First-principles data

With LDA, we obtain for BaCa3Mg4Bi8 (I4mm) (remark: doubtful: it includes the strain energy of another functional's geometry) a formation energy of -0.62 eV/atom.
With SCAN+rVV10, we obtain for Bi3InS6 (P21/m) (remark: doubtful: it includes the strain energy of another functional's geometry) a formation energy of -0.44 eV/atom.
With MACE-MPA-0 (machine-learned potential), we obtain for MgCdTeSe (Cc) a formation energy of -0.81 eV/atom.
Calculations on Zn₂SnSeS₃ (Cm) with r²SCAN yield a formation energy of -0.71 eV/atom.
Calculations on PtAg2Cu3 (Pmmm) with r²SCAN yield a formation energy of 0.07 eV/atom.
Calculations on TaZn₈ (I4/mmm) with HSE06 (remark: doubtful: it includes the strain energy of another functional's geometry) yield a formation energy of 0.06 eV/atom.
With LDA, we obtain for YNbAsO (P4/nmm) (remark: doubtful: it includes the strain energy of another functional's geometry) a formation energy of -2.10 eV/atom.
With r²SCAN, we obtain for NiAg6Zn (P4/mmm) a formation energy of 0.10 eV/atom.
With r2SCAN+rVV10, we obtain for Li₄Sr₄BiSb₃ (I4mm) (remark: doubtful: it includes the strain energy of another functional's geometry) a formation energy of -1.09 eV/atom.
With r²SCAN, we obtain for MgTi₄InN₂ (P-6m2) a formation energy of -1.12 eV/atom.
With PBEsol, we obtain for Sc₆C₂Bi₃ (I4/mmm) a formation energy of -0.68 eV/atom.
Calculations on a 2D slab of TiSnPt₂Se₈ (Cm) (1 layer) with rVV10 yield a formation energy of -0.40 eV/atom.